Formula; Case; Functional; Remark; C_Q(⁶⁷Zn) [MHz]
reduced-density amorphous InGaZnO4 (ρ = 4.75 g cm⁻³); "Zn atom (bonded to 4 O; 2.51 Å from the defect) at interstitial H (charge +1; as a hydroxyl; nearest metals Ga at 2.4 Å, Zn at 2.5 Å, Zn at 2.7 Å, Zn at 2.7 Å and Zn at 3.2 Å)"; HSE06 on r²SCAN geometries; "such values missed their lab check; a learned potential made the glass"; 25.1